Computed values

r2SCAN+rVV10 predicts that BH3 adsorbed on bare Rh(111) (coverage 1.01 per nm², intact) has a minimum B-Rh distance between adsorbate B and surface Rh of 2.08 Å, a minimum H-Rh distance between adsorbate H and surface Rh of 1.78 Å and a largest Δr(B–H) upon adsorption of 0.136 Å.